Calculated properties

[HSE] Y3GaO6 [Cmc21], +2.4% uniaxial strain along [100]: maximum first-shell bond length around yttrium = 2.573 Å, avg. transverse strain εT = -0.531 %
[GGA-PBEsol] RhNaSe2 [R-3m, no. 166]: orientationally averaged effective hole mass (harmonic average) = 1.496 m_0, arithmetic mean of the Voigt and Reuss shear moduli = 28.09 GPa, Hill Young's modulus EH = 72.60 GPa, second-order elastic constant C11 = 130.7 GPa, second-order elastic constant C12 = 45.23 GPa
[DD-r2SCANH] TlLi2AsS4 [I-42m, no. 121], (100) plane strained biaxially by +0.5%: calculated bandgap energy = 2.75 eV
[r²SCAN] RbSeO4F [P-1, no. 2], in the RbSO4F lattice: calculated bandgap energy = 3.54 eV
[HSE] cerium disilicide [I41/amd, no. 141]: calculated bandgap energy = 0.00 eV; vs experiment: band gap 0 eV (ThSi2 type, a metal, no gap)
[MS2] beryllium diphosphide [P21/c, no. 14], under 5 GPa (remark: doubtful): electron band mass = 0.45 m_0
[HSE] ZnHg2MgTe4 [Pmm2, no. 25], -2% [001] uniaxial strain: electron band mass = 0.08 m_0
[r²SCAN] Ga4In3BSb8 [P3m1, no. 156], -1.2% [11-20] uniaxial strain: average volume per atom = 29.7 Å3/atom